hexagonal TbMn$_{6}$P$_{4}$ (space group P$\bar{6}$m2, #187); DFT-PBE; volume per atom: 12.6 Å^3/atom
orthorhombic Ti$_{2}$NbVSi$_{8}$ (space group C222, #21); DFT-PBE; N(E) within ~0.4 eV of E$_{F}$: 0.329 states/eV per atom